Computed values

Within HSE, Ba₂Au₂Na₂TeSe₃ in #1 (remark: doubtful: it includes the strain energy of another functional's geometry) is found to have an excess enthalpy over a mechanical mixture of P2/c NaAuBaSe₂ and P2/c NaAuBaTe₂ of 5.840 meV atom⁻¹.